According to HSE12, TiCoAl4 in Amm2, orthorhombic has a D(E) averaged from about 0.2 eV below to about 0.2 eV above EF of 0.368 states/eV per atom. At the DFT-PBEsol level, the (110) surface of MnPd2In in Fm-3m (8.9 Å film) shows a D(E) averaged from about 0.2 eV below to about 0.2 eV above EF of 0.522 states/eV per atom and a largest local spin magnetic moment μ_spin of 4.158 μ_B. According to DFT-r2SCAN, TiTaCu in P4/nmm has a D(E) averaged from about 0.2 eV below to about 0.2 eV above EF of 0.910 states/eV per atom. At the rVV10 level, Cu2Sb2Se5 in C2/m, monoclinic shows a D(E) averaged from about 0.2 eV below to about 0.2 eV above EF of 0.593 states/eV per atom, a G_VRH of 8.59 GPa, a VRH-averaged elastic modulus E of 23.73 GPa and a Poisson's ratio (Hill) of 0.380. At the DFT-PBEsol level, a (001) slab of BaPdSn in P2_13, cubic (film thickness 14.2 Å) shows a D(E) averaged from about 0.2 eV below to about 0.2 eV above EF of 0.528 states/eV per atom. At the DFT-PBEsol level, a film, in (010) orientation, of BaAg (approx. thickness 10 Å, Au instead of the outermost Ag) shows a D(E) averaged from about 0.2 eV below to about 0.2 eV above EF of 0.695 states/eV per atom. At the optB88-vdW level, a (110) slab of NbNi2Al in P4/mmm, tetragonal (film thickness 5.9 Å) (remark: doubtful) shows a D(E) averaged from about 0.2 eV below to about 0.2 eV above EF of 0.651 states/eV per atom. According to DFT-r2SCAN, Ca2Ir2Ga in Immm, orthorhombic has a D(E) averaged from about 0.2 eV below to about 0.2 eV above EF of 0.389 states/eV per atom. At the DFT-HSE06 level, a (110) slab of Ta5Rh4Pt in P4/mmm, tetragonal (film thickness 4.0 Å) shows a D(E) averaged from about 0.2 eV below to about 0.2 eV above EF of 0.683 states/eV per atom. According to DFT-PBEsol, Ba3Au in Cmcm, orthorhombic has a D(E) averaged from about 0.2 eV below to about 0.2 eV above EF of 1.220 states/eV per atom. At the DFT (LDA) level, ScTi2N3 in Immm, orthorhombic shows a D(E) averaged from about 0.2 eV below to about 0.2 eV above EF of 0.354 states/eV per atom. According to DFT (LDA), Sr2IrNiO6 in I4/m, tetragonal has a D(E) averaged from about 0.2 eV below to about 0.2 eV above EF of 0.699 states/eV per atom, a spin polarisation in the vicinity of the Fermi level of 4.93 % and a largest local spin magnetic moment μ_spin of 1.557 μ_B. According to DFT-HSE06, a (10-10) slab of La2Pd6Zn in P-3m1, trigonal (film thickness 9.9 Å) has a D(E) averaged from about 0.2 eV below to about 0.2 eV above EF of 0.267 states/eV per atom. At the DFT (LDA) level, V2CAs2 in R-3m, rhombohedral shows a D(E) averaged from about 0.2 eV below to about 0.2 eV above EF of 0.694 states/eV per atom. According to DFT-r2SCAN, a (11-20) slab of HfTa2NbN4 in P3m1, trigonal (film thickness 4.5 Å) has a D(E) averaged from about 0.2 eV below to about 0.2 eV above EF of 0.546 states/eV per atom. At the HISS level, a (100) slab of CoNi4Cu5 in C2/m, monoclinic (film thickness 12.4 Å) shows a D(E) averaged from about 0.2 eV below to about 0.2 eV above EF of 0.209 states/eV per atom, a spin polarisation in the vicinity of the Fermi level of 9.99 % and a largest local spin magnetic moment μ_spin of 1.906 μ_B.